Calculated properties

HISS run on Al1 La6 Te2 (10-10) surface (P-62m, hexagonal), d_slab = 14.9 Å finished: calculated E_gap = 0.0 eV
PBEsol+D3 run on Ga1 In1 P1 Sb1 (010) surface (Cm, monoclinic), d_slab = 4.2 Å finished: E_vac − E_CBM = 3.5 eV
HSE12 run on B2 Ba1 Ge1 O6 (R-3, rhombohedral) finished: calculated largest spacing between adjacent energy levels near the Fermi level = 6.789 eV, calculated occupied-unoccupied gap = 6.789 eV, Voigt–Reuss–Hill shear modulus = 54.70 GPa, isotropic Young's modulus in the Voigt–Reuss–Hill (VRH) scheme = 143.2 GPa, elastic constant C11 = 293.3 GPa, elastic constant C12 = 81.26 GPa
MS1 run on calcium orthostannate (Ca2SnO4) (Pbam, orthorhombic), In_Ca, 1 out of 8 finished: calculated largest spacing between adjacent energy levels near the Fermi level = 2.736 eV, calculated occupied-unoccupied gap = 0.000 eV; vs experiment: undoped Ca2SnO4 (Pbam): band gap = 5.05 eV
PET-OMat-S (machine-learned potential) run on Co3 Fe2 Ge1 Mn6 (Amm2, orthorhombic) finished: polycrystalline transverse sound velocity = 3.034 km s⁻¹, θ_D from the mean sound velocity = 438.5 K
DFT (PBEsol) run on AgPb2ClBr4 (C2/m), In substituting for Pb, 1 in 6 finished: substitutional energy = 1.1 eV
DFT (PBEsol) run on Ba1 Sr1 Te2 (R3m, rhombohedral), As_Te (site 2 of 2), 1 out of 14 finished: substitutional energy = 2.5 eV
r2SCAN+SOC run on Sc3Sb2Te (P63/mmc), neutral Te vacancy, 48-atom cell, from the pure elements (remark: doubtful: it includes the strain energy of another functional's geometry) finished: formation energy E_f = 4.3 eV
vdW-DF-C09 run on In1 Ir2 Zr1 (I4/mmm, tetragonal) (remark: doubtful: it includes the strain energy of another functional's geometry) finished: E_form = -0.6 eV atom⁻¹
DFT (PBEsol) run on C2 N2 Nb3 Ta5 (P3m1, trigonal) finished: density of states N(E) averaged over approximately E_F ± 0.4 eV = 0.371 states/eV per atom
DFT (PBEsol) run on Mo1 Ru5 (Amm2, orthorhombic), W_Mo, 1 out of 6 finished: substitutional energy = 0.0 eV
DFT (PBEsol) run on silver antimony sulfide (AgSbS2) (P2/c, monoclinic) finished: E_form = -0.2 eV atom⁻¹; vs experiment: AgSbS2 (phase not stated): formation enthalpy = -103 kJ/mol, or -0.267 eV/atom (298 K, EMF)
DFT-LDA run on Co5 Mn1 (101) surface (P4/mmm, tetragonal), d_slab = 7.1 Å (remark: doubtful) finished: density of states N(E) averaged over approximately E_F ± 0.2 eV = 1.424 states/eV per atom, DOS spin polarization near E_F = -27.48 %, maximum local spin moment = 1.741 μ_B
DFT-LDA run on In2 S1 Se1 Te1 (Cm, monoclinic), sheet, 1L finished: density of states N(E) averaged over approximately E_F ± 0.2 eV = 0.160 states/eV per atom
r2SCAN meta-GGA run on Al2 O6 Zn3 (R3m, rhombohedral), neutral V_Zn (site 1 of 3), 44-site supercell finished: total magnetization of the cell = 1.965 μ_B, maximum local spin moment = 0.482 μ_B
DFT (PBEsol) run on In1 Pd7 Sb2 (I4/mmm, tetragonal), neutral V_Pd (8-fold site), 30-atom cell, μ_i = μ_i(pure element) finished: formation energy E_f = 1.1 eV
PET-OMat-S (machine-learned potential) run on As1 In4 P2 Sb1 (I-4, tetragonal), Si_P (site 1 of 2), 1 out of 10 finished: substitutional energy = 1.3 eV
HSE06 hybrid DFT run on Br1 F2 Na1 Sn1 (P2_1/m, monoclinic) finished: unit cell dimension a = 6.685 Å, lattice constant b = 4.032 Å, lattice constant c = 8.071 Å, crystal density = 4.049 g cm⁻³, mean nearest-neighbour distance = 2.374 Å, conventional unit cell angle β = 101.8 deg
r2SCAN meta-GGA run on As2 Ba3 O2 Se6 (P-3m1, trigonal) (remark: doubtful) finished: electron effective mass m* = 0.32 m_e
r2SCAN+rVV10 run on AgCrP2S6 (P2/c), sheet, 2 layers (remark: not the ground state) finished: electron effective mass m* = 1.15 m_e
HSE06 hybrid DFT run on Au1 Ba4 P1 S1 Se1 (Pm, monoclinic) finished: average distance d_avg from Se to the 6 nearest atoms = 3.308 Å
DFT (PBEsol) run on Ge3 Sn4 (P1, triclinic) finished: density of states N(E) averaged over approximately E_F ± 0.4 eV = 0.119 states/eV per atom
HSE12 run on Ag1 Ga2 Na1 S4 (I-4, tetragonal) finished: calculated largest spacing between adjacent energy levels near the Fermi level = 3.335 eV, calculated occupied-unoccupied gap = 3.335 eV
PET-OMat-S (machine-learned potential) run on Ga1 Ni9 Sr2 (Cmmm, orthorhombic), Sn_Ga, 1 out of 4 finished: substitutional energy = 0.4 eV